{"formula": "La2NiSb", "sg": "Pnma", "case": "+2% uniaxial strain along [001]", "xc": "DFT-r2SCAN", "density of states within about 0.4 eV of the Fermi level [states/eV per atom]": 0.752, "energy relative to the unstrained cell [meV/atom]": 1.709, "uniaxial stress, positive in tension [GPa]": 0.936}